{"compound": "LaAgF4", "space_group": "R-3m, #166", "method": "PBEsol+D3(BJ)", "VRH shear modulus G [GPa]": 23.16, "modulus of elasticity (Hill average) [GPa]": 62.69, "elastic modulus C11 [GPa]": 137.2, "elastic modulus C12 [GPa]": 64.98, "elastic modulus C13 [GPa]": 52.60}